{"compound": "pristine anatase TiO2(101)", "system": "surface Ti atom (bonded to 5 O, and to Cl of the adsorbate; 0.7 Å below the adsorbate-free surface's top heavy atom; one of 2 alike) beside intact adsorbed AlCl3, coverage 0.86 × 10¹⁴ cm⁻²", "method": "PBEsol ΔSCF on r2SCAN+rVV10 geometries", "remark": "its lab check passed, but had no case like this; less sure for a transition metal in a compound", "core-level Ti 2p3/2 binding-energy shift (relative to the substrate's own line) [eV]": -0.06}